First-principles data

Task: estimate the optB88-vdW//rev-vdW-DF2 result for the elementary step COH* + * → OH* + C* on Rh(111) (remark: not checked against measurements).
Answer: reaction energy with each species adsorbed separately 0.53 eV

Task: estimate the optB88-vdW//rev-vdW-DF2 result for the surface reaction CCCHCHCC_ads → CCCHCCC_ads + H_ads on single-crystal Mo(321) (remark: not checked against measurements).
Answer: reaction energy with each species adsorbed separately 0.10 eV

Task: estimate the rev-vdW-DF2 result for the reaction Ru(dmpd)* + H* → Ru* + Hdmpd* on Ru(10-11) (Hdmpd: 2,4-dimethyl-1,3-pentadiene, dmpd: 2,4-dimethylpentadienyl) (remark: this method puts whole depositions too far uphill).
Answer: reaction energy with each species adsorbed separately 0.52 eV

Task: estimate the optB88-vdW//rev-vdW-DF2 result for the reaction IrCp(CO)2* + O* → Ir(CO)2* + cyclo[CH(O)CHCHCHCH]* on Ir(211) (remark: this method puts whole depositions too far uphill; a pose with a barely broken bond is lower).
Answer: reaction energy with each species adsorbed separately 0.08 eV

Q: What does r²SCAN+rVV10 give for the reaction Hf(NMe2)4 → C8H23HfN4* + H* (by C-H scission; Hf(NMe2)4 = tetrakis(dimethylamido)hafnium) at a full inhibitor layer of C6H6 (bound by C6H6 → C6H5* + ½ H2; 2.7 per nm²) on bare W(110) (1.48 nm² cell) (remark: not checked against measurements; a product has no bond to the surface, and might desorb)?
A: The energy of the adsorbed products relative to the separated reactants is 0.13 eV.

Q: What does ωB97M-V//r²SCAN+rVV10 give for the reaction O-H* + MoCp2H2 → O-MoH(C5H5)2* + H2 (MoCp2H2 = bis(cyclopentadienyl)dihydridomolybdenum) at a full inhibitor layer of bis(dimethylamino)dimethylsilane (bound by SiMe2(NMe2)2 + H* → SiC4H12N* + C2H7N; 2.1 per nm²) on amorphous SiO2 with 4.1 OH/nm² (1.45 nm² supercell) (remark: not checked against measurements; one patch of a glass that a learned potential made; the slab has a lower form)?
A: The energy of the adsorbed products relative to the separated reactants is 0.13 eV.